Computed values

Within SCAN, EuSeSrTe (R3m, No. 160) (uniaxial [0001] strain of -4.5%) is found to have a theoretical band gap of 0.00 eV.